A neutral O vacancy (V_O) (next to 1 Hf, 1 O and 2 Si) in TiHfSi2O8 (Cmmm, no. 65) (24-atom cell) was studied in PBE0, where its computed widest band gap in the vicinity of the Fermi level equals 2.661 eV and its computed occupied-unoccupied gap equals 1.197 eV.
Within r²SCAN, a neutral P-on-In antisite (site 2 of 2) in In2GaAl2P5 (Cm) (30-atom cell) is found to have a computed widest band gap in the vicinity of the Fermi level of 0.917 eV and a computed occupied-unoccupied gap of 0.720 eV.
ZnCdO2 (Pmn21, no. 31) was studied in HSE, where its computed widest band gap in the vicinity of the Fermi level equals 1.620 eV and its computed occupied-unoccupied gap equals 1.620 eV.
A neutral O vacancy (V_O) (next to 1 Si and 2 Sn) in Sn2SiGeO8 (Immm, no. 71) (24-atom cell) was studied in GGA-PBEsol, where its computed widest band gap in the vicinity of the Fermi level equals 1.147 eV and its computed occupied-unoccupied gap equals 1.147 eV.